Calculated properties

WPd5Cu4 [P4/mmm] was studied in r2SCAN meta-GGA, where its V/N equals 13.6 Å³ per atom.